Computed values

When intermetallic MoPd2Pt in I4/mmm, #139 is calculated with r²SCAN, the molybdenum 4d density of states at the Fermi energy per eV per molybdenum atom is 1.41, the palladium 4d density of states at the Fermi energy per eV per palladium atom is 0.20 and the platinum 5d density of states at the Fermi energy per eV per platinum atom is 0.31. When intermetallic YScAu4Zn2 in R-3m, #166 is calculated with r²SCAN, the yttrium 4d density of states at the Fermi energy per eV per yttrium atom is 0.82, the scandium 3d density of states at the Fermi energy per eV per scandium atom is 0.90, the gold 5d density of states at the Fermi energy per eV per gold atom is 0.068 and the zinc 3d density of states at the Fermi energy per eV per zinc atom is 0.006. When cesium rubidium rhenium sulfide (CsRbReS4) in P21/m, #11 is calculated with r²SCAN+rVV10, the rhenium 5d density of states at the Fermi energy per eV per rhenium atom is 1.46 and the sulfur 3p density of states at the Fermi energy per eV per sulfur atom is 0.44. When PtAuBi4 in P21/c is calculated with r²SCAN+rVV10, the platinum 5d density of states at the Fermi energy per eV per platinum atom is 0.27, the gold 5d density of states at the Fermi energy per eV per gold atom is 0.14, the bismuth 6s density of states at the Fermi energy per eV per bismuth atom is 0.051 and the bismuth 6p density of states at the Fermi energy per eV per bismuth atom is 0.54. We ran r²SCAN on intermetallic Sc12Co5Zn in Immm, #71 and found that its scandium 3d density of states at the Fermi energy per eV per scandium atom is 0.79, its cobalt 3d density of states at the Fermi energy per eV per cobalt atom is 0.42 and its zinc 3d density of states at the Fermi energy per eV per zinc atom is 0.008. When intermetallic MoFe14Ga in Cmmm, #65 is calculated with r²SCAN, the molybdenum 4d density of states at the Fermi energy per eV per molybdenum atom is 0.83, the iron 3d density of states at the Fermi energy per eV per iron atom is 0.44, the gallium 4s density of states at the Fermi energy per eV per gallium atom is 0.021 and the gallium 4p density of states at the Fermi energy per eV per gallium atom is 0.20. When intermetallic Ta6MoPt in I4/mmm, #139 is calculated with r²SCAN, the tantalum 5d density of states at the Fermi energy per eV per tantalum atom is 0.48, the molybdenum 4d density of states at the Fermi energy per eV per molybdenum atom is 0.42 and the platinum 5d density of states at the Fermi energy per eV per platinum atom is 0.49. We ran r²SCAN on holmium iron boride (Ho3FeB7) in Cmcm, #63 and found that its holmium 5d density of states at the Fermi energy per eV per holmium atom is 0.35, its iron 3d density of states at the Fermi energy per eV per iron atom is 0.43 and its boron 2p density of states at the Fermi energy per eV per boron atom is 0.070.